Simulation summary

r²SCAN+D3(BJ)-ATM run on In3Ga3Al2N8 (space group Cm), neutral In vacancy (site 3 of 3), 32-atom cell finished: net spin magnetic moment per cell = 3 Bohr magnetons, maximum local spin moment = 0.613 Bohr magnetons
vdW-DF2 run on rock salt NaF, point defect Cd_Na, substituted fraction x = 1/16 (remark: doubtful: a missing or small moment may come from starting with too little spin, or none) finished: net spin magnetic moment per cell = 0.000 Bohr magnetons, maximum local spin moment = 0.000 Bohr magnetons
PBE0 run on Mg4SiGe (space group P4/mmm), Li substituting for Mg, 1 in 16 (remark: doubtful) finished: net spin magnetic moment per cell = 0.250 Bohr magnetons, maximum local spin moment = 0.041 Bohr magnetons
GGA-PBEsol run on Ti4HfPb5O15 (space group Cm), neutral point defect Ti_Pb (site 2 of 5), supercell of 25 atoms (remark: doubtful: the moment doesn't fit the electron count, so bands are partly filled on this k-mesh) finished: net spin magnetic moment per cell = 1.497 Bohr magnetons, maximum local spin moment = 0.850 Bohr magnetons
PBE+D3(BJ) run on α-HfNCl, neutral point defect V_N, supercell of 24 atoms (remark: doubtful) finished: net spin magnetic moment per cell = 0.427 Bohr magnetons, maximum local spin moment = 0.062 Bohr magnetons
GGA-PBE run on orthorhombic SnAg8Se6, point defect Co_Ag (site 3 of 5), substituted fraction x = 1/16 (remark: doubtful: the moment doesn't fit the electron count, so bands are partly filled on this k-mesh) finished: net spin magnetic moment per cell = 2.111 Bohr magnetons, maximum local spin moment = 1.770 Bohr magnetons
GGA-PBEsol run on GaInSb2 (space group P3m1), neutral point defect Sb_In, supercell of 36 atoms (remark: doubtful) finished: net spin magnetic moment per cell = 0.239 Bohr magnetons, maximum local spin moment = 0.029 Bohr magnetons
DFT-LDA run on In3Al2P2As3 (space group Cm), neutral As vacancy (site 2 of 3), 30-atom cell (remark: doubtful) finished: net spin magnetic moment per cell = 0.259 Bohr magnetons, maximum local spin moment = 0.073 Bohr magnetons